First-principles data

crystal  system  functional  remark  height of the 0/-1 charge-state transition level above the valence band maximum of monoclinic HfO2 [eV]  height of the 0/-2 charge-state transition level above the valence band maximum of monoclinic HfO2 [eV]  height of the -1/-2 charge-state transition level above the valence band maximum of monoclinic HfO2 [eV]
an O vacancy near the interface of monoclinic HfO2(001) on amorphous SiO2  3.4 Å into the amorphous SiO2 from interface 1, at a site bonded to 2 Si  HISS  one site in one model; one charge is only metastable; the same calculation in HSE06 missed its lab check  6.71  6.62  6.52